DFT results

We ran r²SCAN+rVV10 on the band of the antisymmetric N-H stretch of weakly hydrogen-bonded NH2 bonded to Ga (the higher in wavenumber of 2 such; 3 modes per cell) on GaN(0001), with NH2 on three in four of the top Ga atoms and NH3 on the rest (1.0 nm² cell) (remark: the slab has an unscreened polarization field) and found that its mean harmonic wavenumber weighted by IR intensity is 3552 cm⁻¹ and its harmonic frequency with H replaced by D is 2616 cm⁻¹.

When the aqueous Si(OH)₃-CH₂SiH₃ + OH⁻ reaction (Si-C bond broken, SiC or SiCO cluster model) (no further explicit waters, etchant at 1 mol/L, associative path) is calculated with r²SCAN-D4/SMD//B3LYP-D4 (remark: this method missed its lab check; with so few waters the separated reactants lie too high, so the etchant seems too reactive), the Gibbs free energy barrier at 25 °C (largest rise from the reactants or any preceding minimum) is 81.6 kJ mol⁻¹ and the log10(k_Eyring/s⁻¹) per bond at 25 °C with 1 mol/L etchant is -1.5.

When tricarbonyl(2,3-dimethylbutadiene)ruthenium adsorbed on a full inhibitor layer of acetic acid (bound by AcOH + OH* → C2H3O2* + H2O; 3.4 per nm²), less one molecule per cell, on amorphous SiO₂ with 4.1 OH/nm² (cell footprint 1.45 nm²) is calculated with rev-vdW-DF2//r²SCAN+rVV10 (remark: not checked against measurements; one patch of a glass that a learned potential made; the slab has a lower form), the molecular adsorption energy (negative if bound) is -0.65 eV.

We ran r²SCAN on an O atom (bonded to 1 In, 1 Ga and 1 Zn; 3.01 Å from the defect) at an O vacancy holding one H (charge -1; as H on metal; the missing O was bonded to 2 In and 1 Ga; nearest metals In at 1.9 Å, In at 2.5 Å, Ga at 3.1 Å, Ga at 3.7 Å and Ga at 3.8 Å) in amorphous InGaZnO₄ (remark: not checked against measurements; a learned potential made the glass; it may ionize in a larger cell; metals trap two of the electrons, and in HSE06 such forms are almost never as stable as charge +1; without the cell's charged background, about 0.2 eV higher per unit of positive charge; with the core hole its sign may differ) and found that its initial-state O 1s core-level binding energy shift relative to the O average in the defect-free film is -0.46 eV and its ΔE_B(O 1s, initial state) with respect to the same site in the defect-free cell is 0.08 eV.

We ran transition-state theory on HSE06-D3(BJ)//r²SCAN+rVV10 on the reaction SiH3Cl(g) → SiH2Cl* + H* (dissociative adsorption) at neighbouring atoms of two dimers in one row (bare Si and bare Si) on 2×1 reconstruction of the clean Si(001) surface (cell cross-section 2.36 nm² parallel to the surface) (remark: r2SCAN+rVV10 missed its lab check on barriers; the path was followed in a higher electronic state) and found that its log10 k_ads→TS (k in s⁻¹) at 800 °C is 10.9 and its log10 k_ads→TS (k in s⁻¹) at 1000 °C is 11.1.

When the N_O defect in a-In-Ga-Zn-O with a cation ratio of In:Ga:Zn = 1:4:1 (at an O site with original bond lengths of 1.83 and 1.87 Å (Ga–O) and 2.25 Å (In–O)) is calculated with HISS (remark: a learned potential made the glass; not checked against measurements, and a related check on crystals missed; one site in one model), the E_c − ε(+/-) is 1.71 eV and the ε(+/-) − E_v is 2.47 eV.

When the second intermediate in the aqueous cleavage of the Si-Si bond of SiH(GeH3)(SiH3)-SiH3 (a cluster model of SiGe) by OH⁻ (3 further explicit waters, etchant at 1 mol/L, associative path; at this point: with the bond broken and a new group on the center) is calculated with B3LYP-D4/C-PCM, the internuclear distance of the scissile Si–Si bond to the leaving group is 4.055 Å, the silicon–oxygen distance in the new bond is 1.671 Å and the angle between the newly bound group and the leaving group at the reaction center is 48 degrees.

We ran harmonic transition-state theory on rev-vdW-DF2 on scission of chemisorbed Ta(CH₃) into adsorbed Ta and adsorbed CH₃ on Al-terminated Al₃Ta(110) (remark: this method missed its lab check on barriers) and found that its log₁₀ of the forward rate constant k_f (s⁻¹) at 200 °C is 2.7, its log₁₀ of the forward rate constant k_f (s⁻¹) at 300 °C is 4.4, its log₁₀ of the forward rate constant k_f (s⁻¹) at 400 °C is 5.6 and its 300 °C reverse rate constant per site at unit coverages, log10(k/s⁻¹) is 8.4.

When the reaction Hf(NEtMe)4 → Hf(NEtMe)3* + NEtMe* (Hf(NEtMe)4 = tetrakis(ethylmethylamido)hafnium) on bare amorphous Al₂O₃ substrate (1.11 nm² periodic slab, gas held at 10 Pa) is calculated with transition-state theory on HSE06-D3(BJ)//r²SCAN+rVV10 (remark: r2SCAN+rVV10 missed its lab check on sticking probabilities; an unconfirmed saddle; crowded by its periodic images; includes a rearrangement of the surface; one patch of a glass that a learned potential made; the product can fall back, so it assumes a further step that takes 1 s; with estimated vibrations), the base-10 logarithm of the per-site net rate in s⁻¹ at 150 °C, assuming no competing reactions is -12.2, the base-10 logarithm of the per-site net rate in s⁻¹ at 250 °C, assuming no competing reactions is -9.6, the base-10 logarithm of the per-site net rate in s⁻¹ at 350 °C, assuming no competing reactions is -7.8 and the base-10 logarithm of the per-site net rate in s⁻¹ at 450 °C, assuming no competing reactions is -6.6.

When IrF3 adsorbed on Al/Ir-terminated IrAl(110) is calculated with detailed balance with unit sticking on rev-vdW-DF2 (remark: this method missed its lab check on binding energies), the common logarithm of the desorption rate coefficient k_des in s⁻¹ at 200 °C is -37.8, the common logarithm of the desorption rate coefficient k_des in s⁻¹ at 300 °C is -28.0 and the common logarithm of the desorption rate coefficient k_des in s⁻¹ at 400 °C is -21.1.

When the rutile modification of TiO₂ ((101) epi layer, fully strained to WO₂, sp. gr. P1) is calculated with LDA (remark: not checked against measurements), the theoretical E_gap is 2.14 eV.

We ran HSE06 on r²SCAN geometries on Si3Ge (P-4m2) with In on 4.17% of the Si sites (1.5×10²¹ cm⁻³) (ordered alloy, periodic array of neutral dopants, site beside 2 Si and 2 Ge, at the undoped r2SCAN lattice, site symmetry mm2, no spin-orbit coupling) (remark: not checked against measurements; another form is close in energy, and other methods may prefer it) and found that its number of mobile holes per impurity atom is 1.

We ran rev-vdW-DF2 on Ru(PF₃) adsorbed on P-precovered Ru(0001) with 5.9 P atoms per nm² (1.02 nm² of surface per periodic cell) (remark: this method missed its lab check on clean surfaces; the surface itself rearranges) and found that its E_f (vs. Ru(s), HF(g), PH₃(g), H₂(g)) is -2.67 eV.

When CH3C(CH3)O adsorbed on Al-terminated Al3Ti(110) is calculated with detailed balance with unit sticking on rev-vdW-DF2 (remark: this method missed its lab check on binding energies), the common logarithm of the desorption rate coefficient k_des in s⁻¹ at 200 °C is 6.3, the common logarithm of the desorption rate coefficient k_des in s⁻¹ at 300 °C is 8.4 and the common logarithm of the desorption rate coefficient k_des in s⁻¹ at 400 °C is 9.9.

When the first transition state (TS1) along the pathway by which HBr breaks the Ga–N bond of Ga(OH)₂(H₂O)-NH₂ (a cluster representing GaN) in water (3 further explicit waters, etchant at 1 mol/L, its parts already together, a path on which the metal first binds the new group; at this point: Ga-Br forms) is calculated with ωB97M-V/SMD//B3LYP-D4, the bond order (Wiberg) of the Ga–N linkage to the departing fragment is 0.45, the q_IAO(central Ga) is 1.27 e, the IAO charge on the leaving N is -0.77 e and the forming-bond Ga–Br Wiberg index is 0.32.

When a Mo atom (in C10H24MoN3; bonded to 3 N, and to 2 Mo of the surface) of reacted Mo(NtBu)2(NMe2)2 (split into C10H24MoN3 (on Mo) and C2H6N (on Mo)) on Mo(110) (clean surface) (adsorption density 0.65 nm⁻²) is calculated with PBEsol ΔSCF on r²SCAN+rVV10 geometries (remark: its lab check passed, but had no case like this; other products may be lower; less sure for a transition metal in a compound), the Mo 3d5/2 binding energy (referenced to the Fermi level, calibrated to one measured line) is 228.24 eV and the ΔE_B(Mo 3d5/2) relative to the substrate line is 0.35 eV.